Compound  System  Functional  Remark  Core-level O 1s binding-energy shift (relative to O bonded to C in gaseous RuCpEt(CO)2, after adding the adsorbate-free surface's work function) [eV]
bare W(110) slab  O atom (bonded to C, and to 2 W of the surface) of intact adsorbed RuCpEt(CO)2, coverage 0.88 per nm²  PBEsol ΔSCF on r2SCAN+rVV10 geometries  not checked against measurements  -2.20